crystal & symmetry & system & functional & remark & result \\
\hline
t-phase HfO2 (P42/nmc) with 12.5% Sm (cation-site basis) and 3.12% compensating O vacancies (O-site basis) & - & fully relaxed, single Hf28Sm4O62 SQS & DFT-PBEsol & the same calculation in r2SCAN+rVV10 missed its lab check; the tetragonal cell is distorted, and is tetragonal only on average; nearer to cubic than to tetragonal & mean static permittivity (at fixed strain) 33.7; lowest principal static permittivity (at fixed strain) 26.3; middle principal static permittivity (at fixed strain) 31.3; highest principal static permittivity (at fixed strain) 43.5 \\
layer-ordered wurtzite AlN with In on 8.33% of cation sites, filling one basal plane after the next adjacent one & - & no external stress, supercell composition Al44In4N48 & DFT-HSE06 & - & longitudinal sound speed along c at open circuit 10.32 km/s \\
silanol-terminated SiO2(101) in the α-cristobalite structure, αOH = 4.9 OH/nm² (single silanols only) & - & reaction O-SiMe3* + GaMe3 → O-GaMe2* + SiMe4 (inhibitor's displacement; following O-H* + SiMe3(NMe2) → O-SiMe3* + HNMe2; the grafted Si is bonded to one O of the surface), 1.63 nm² simulation cell & RPBE//r2SCAN+rVV10 & not checked against measurements & adsorption energy before reaction (negative if bound) 0.19 eV; reaction energy (from the separated reactants to the separated products) 0.10 eV; reaction energy (from the separated reactants to the separated products, at the best site found) 0.01 eV; reaction energy (from the separated reactants to the adsorbed products, before desorption) 0.43 eV; desorption energy of the gaseous product -0.33 eV \\
single gas-phase pair of neutral Sc and Ba atoms & - & lowest state identified, spin-unrestricted SCF & scalar-relativistic r2SCAN & spin-contaminated, so the true ground state's may differ & net number of unpaired spins (0.4 Å apart) 1 \\
amorphous 1:1:2 indium-gallium-zinc oxide & - & Zn atom (bonded to 3 O; to 4 O without the defect; 1.98 Å from the defect) at an O vacancy (charge 0; the missing O was bonded to 1 Ga and 2 Zn; nearest metals Ga at 1.5 Å, Zn at 1.6 Å, Zn at 2.0 Å, Zn at 3.5 Å and Zn at 3.6 Å) & DFT-r2SCAN & such values missed their lab check; a learned potential made the glass & quadrupole coupling C_Q of ⁶⁷Zn -18.8 MHz; field-gradient asymmetry η 0.70 \\
rutile cell of 8 TiO2 formula units in which tin replaces 1 of the titanium atoms & - & coherent (101) epilayer on MoO2 substrate, SG P1, ideal rutile crystal axes & PBEsol on r2SCAN+rVV10 geometries & not checked against measurements; for one orientation of the dopants & mean Born effective charge of Ti along a 5.26 e; mean Born effective charge of Ti along b 5.50 e; mean Born effective charge of Ti along c 7.23 e; mean Born effective charge of Sn along a 4.45 e; mean Born effective charge of Sn along b 4.89 e; mean Born effective charge of Sn along c 5.20 e \\
rutile SnO2 & P42/mnm & interstitial Cu & r2SCAN with HSE06 band edges & a lower state may be missing; the carriers may be the host's own; a charge may not be stable & highest stable charge 3 e \\
O_i at the asymmetric Σ27 GB of fcc Rh, (1 -4 1)/(-11 -4 5), θ = 35.4° & - & rank 2 among 146 sites, lowest MLIP energy first, solute density 1.09 nm⁻² & DFT-r2SCAN & - & shortest O-Rh distance 1.96 Å; Bader charge of the O solute -0.89 e; Voronoi volume of the O solute 12.5 Å³ \\
amorphous 10:1:1 indium-gallium-zinc oxide & - & O atom (bonded to 3 In and 1 Zn; 3.14 Å from the defect) at interstitial H (charge -1; as a hydroxyl; nearest metals In at 2.5 Å, In at 2.6 Å, In at 2.8 Å, In at 2.8 Å and Zn at 3.4 Å) & HSE06 on r2SCAN geometries & such values missed their lab check; a learned potential made the glass; it may ionize in a larger cell; metals trap two of the electrons, and in HSE06 such forms are almost never as stable as charge +1 & quadrupole coupling C_Q of ¹⁷O 2.34 MHz \\
a-InZnO (In:Zn = 1:1) & - & O atom (bonded to 3 In and 1 Zn; 2.61 Å from the defect) at an O vacancy holding two H (charge 0; as two H on metals; the missing O was bonded to 3 In and 1 Zn; nearest metals Zn at 1.9 Å, In at 2.1 Å, In at 2.2 Å, In at 2.7 Å and Zn at 3.2 Å) & DFT-r2SCAN & not checked against measurements; a learned potential made the glass; with the core hole its sign may differ & initial-state O 1s binding-energy shift (relative to its element's mean in the defect-free film) 0.16 eV; initial-state O 1s binding-energy shift (relative to the same atom without the defect) 0.23 eV \\
one Pd atom on an ideal, vacancy-free InSe ML membrane (freestanding) & - & - & RPBE on r2SCAN+rVV10 geometries & the same calculation in r2SCAN+rVV10 missed its lab check & binding energy (at its deepest site, against the free atom, positive if bound) 2.90 eV; energy relative to the free atom (at the transition state for passing through) -1.50 eV \\
amorphous In-Zn oxide (In:Zn = 5:1) & - & O atom (bonded to 3 In and 1 Zn; 2.68 Å from the defect) at an O vacancy holding two H (charge 0; as two H on metals; the missing O was bonded to 4 In and 1 Zn; nearest metals Zn at 1.7 Å, In at 2.4 Å, In at 2.6 Å, In at 2.7 Å and In at 2.7 Å) & LAK on r2SCAN geometries & such values missed their lab check; a learned potential made the glass & quadrupole coupling C_Q of ¹⁷O 1.70 MHz \\